Simulation summary

Compound & Symmetry & System & Functional & Remark & Result \\
\hline
tetragonal RuIr2Co & I-4m2, tetragonal & Ag_Ir center (site 1 of 2), 1 of 16 replaced & DFT (r2SCAN) & - & density of states within about 0.4 eV of the Fermi level 0.984 states/eV per atom; spin polarisation near the Fermi level -3.43 %; net spin moment of the cell 19.79 μB \\
tetragonal Pt2CuAl & I4/mmm, tetragonal & Sn_Al center, 1 of 8 replaced & AM05 & - & density of states within about 0.4 eV of the Fermi level 0.253 states/eV per atom \\
tetragonal La2Sb & P4/nmm, tetragonal & - & DFT (r2SCAN) & - & density of states within about 0.4 eV of the Fermi level 1.041 states/eV per atom \\
monoclinic VPt4 & C2/m, monoclinic & Hf_V center, 1 of 6 replaced & DFT (r2SCAN) & - & density of states within about 0.4 eV of the Fermi level 1.088 states/eV per atom \\
hexagonal La5Pb3S & P6_3/mcm, hexagonal & S_i⁰ center, 36-atom supercell & vdW-DF3-opt2 & - & density of states within about 0.4 eV of the Fermi level 0.689 states/eV per atom \\
SnCuCr4Se8 & I-4m2 & Te substituting for Se (next to 3 Cr and 1 Cu), 1 in 16 & DFT (r2SCAN) & - & density of states within about 0.4 eV of the Fermi level 0.206 states/eV per atom; spin polarisation near the Fermi level 40.81 %; net spin moment of the cell 24 μB; largest spin moment on one atom 3.141 μB \\
LiSr2Fe2N3 & C2/c & neutral Sr vacancy, 32-atom cell & DFT (r2SCAN) & - & density of states within about 0.4 eV of the Fermi level 0.155 states/eV per atom; spin polarisation near the Fermi level -0.77 %; net spin moment of the cell 0.281 μB; largest spin moment on one atom 2.462 μB \\
BaOsBiO6 & P312 & neutral O interstitial, 27-atom cell & DFT (PBEsol) & - & density of states within about 0.4 eV of the Fermi level 0.415 states/eV per atom; net spin moment of the cell 0.000 μB; largest spin moment on one atom 0.000 μB \\
L10 TaIr & - & Nb_Ta center, doped with 12.5% niobium & DFT (PBEsol) & - & density of states within about 0.4 eV of the Fermi level 0.685 states/eV per atom \\
rhombohedral Zr4NbN5 & R-3m, rhombohedral & V_Zr⁰ center (site 1 of 2), 30-atom supercell & DFT (r2SCAN) & doubtful: the average over energy may be far from the value at the Fermi level itself, and can even change the other way & density of states within about 0.4 eV of the Fermi level 0.314 states/eV per atom \\
orthorhombic Zr2IrPtSi2 & Pmn2_1, orthorhombic & Pt_Si⁰ center (next to 3 Ir, 1 Pt and 5 Zr), 24-atom supercell & hybrid DFT (HSE06) & - & density of states within about 0.4 eV of the Fermi level 0.395 states/eV per atom \\
Hf2S & P63/mmc & Mn substituting for Hf, 1 in 16 & optPBE-vdW & - & density of states within about 0.4 eV of the Fermi level 0.619 states/eV per atom; net spin moment of the cell 0.084 μB; largest spin moment on one atom 0.213 μB \\
rhombohedral InGa4P2Sb3 & R3m, rhombohedral & - & BLYP & - & density of states within about 0.4 eV of the Fermi level 0.046 states/eV per atom \\
monoclinic SrPd3Si & C2/m, monoclinic & Ag_Pd center (12-fold site), 1 of 18 replaced & HSE03 & - & density of states within about 0.4 eV of the Fermi level 0.346 states/eV per atom \\
monoclinic TiSn2TaSe8 & C2/m, monoclinic & Sn_Se⁰ center (site 3 of 4), 24-atom supercell & SCAN+rVV10 & - & density of states within about 0.4 eV of the Fermi level 0.372 states/eV per atom \\
1T-ZrTe2 & - & Hf_Zr center, 1 of 9 replaced & HSE06+D3(BJ) & - & density of states within about 0.4 eV of the Fermi level 0.160 states/eV per atom \\
tetragonal ScPd2Cu & P4/mmm, tetragonal & Co_Cu center, 1 of 8 replaced & hybrid DFT (HSE06) & doubtful & density of states within about 0.4 eV of the Fermi level 0.103 states/eV per atom \\
tetragonal PdNi2Si3 & P4mm, tetragonal & Al_Si center (site 1 of 6), 1 of 24 replaced & r2SCAN+SOC & - & density of states within about 0.4 eV of the Fermi level 0.256 states/eV per atom \\
orthorhombic Si2CGe & Pmm2, orthorhombic & B_Si center (site 6 of 6), 1 of 24 replaced & hybrid DFT (HSE06) & - & density of states within about 0.4 eV of the Fermi level 0.076 states/eV per atom \\
trigonal SrAgIn & P31m, trigonal & Au_Ag center (next to 3 In and 6 Sr), 1 of 9 replaced & r2SCAN+SOC & - & density of states within about 0.4 eV of the Fermi level 0.550 states/eV per atom \\
trigonal Ru2Co7Cu7 & P3m1, trigonal & - & DFT (LDA) & - & density of states within about 0.4 eV of the Fermi level 0.937 states/eV per atom; spin polarisation near the Fermi level -39.24 %; largest spin moment on one atom 1.600 μB \\
orthorhombic Ge5Si2C & Cmm2, orthorhombic & V_C⁰ center, 32-atom supercell & HSE03 & doubtful: a label or description may not fit the structure that was computed & density of states within about 0.4 eV of the Fermi level 0.144 states/eV per atom \\
tetragonal La6SnBi & P4/mmm, tetragonal & Sn_Bi⁰ center, 32-atom supercell & DFT (LDA) & - & density of states within about 0.4 eV of the Fermi level 1.141 states/eV per atom \\
rhombohedral Ti2WC2 & R3m, rhombohedral & - & MS-PBEl & - & density of states within about 0.4 eV of the Fermi level 0.294 states/eV per atom \\
trigonal SnSiGe2 & P3m1, trigonal & V_Ge⁰ center (next to 1 Si and 3 Sn), 32-atom supercell & r2SCAN+rVV10 & - & density of states within about 0.4 eV of the Fermi level 0.216 states/eV per atom \\
AlB2-type TaB2 & - & Br_B center, 1 of 16 replaced & vdW-DF3-opt1 & - & density of states within about 0.4 eV of the Fermi level 0.295 states/eV per atom \\
CaTaGe & P4/nmm & neutral C interstitial, 24-atom cell & BEEF-vdW & - & density of states within about 0.4 eV of the Fermi level 0.296 states/eV per atom \\
TaW2S6 & Cm & neutral S vacancy (site 2 of 6), 27-atom cell & optB88-vdW & - & density of states within about 0.4 eV of the Fermi level 0.339 states/eV per atom \\
cubic CaCo3V4O12 & Im-3, cubic & - & DFT (PBEsol) & - & density of states within about 0.4 eV of the Fermi level 0.844 states/eV per atom; spin polarisation near the Fermi level -25.76 %; largest spin moment on one atom 1.257 μB \\
tetragonal SrRh2SiGe & I4mm, tetragonal & As_Ge center, 1 of 5 replaced & hybrid DFT (HSE06) & - & density of states within about 0.4 eV of the Fermi level 0.248 states/eV per atom \\
rhombohedral TaWMoP3 & R3, rhombohedral & vanadium replacing W, 1 of 4 replaced & DFT (PBEsol) & - & density of states within about 0.4 eV of the Fermi level 0.457 states/eV per atom \\
rhombohedral Cu4Zn3 & R-3, rhombohedral & - & HISS & - & density of states within about 0.4 eV of the Fermi level 0.216 states/eV per atom \\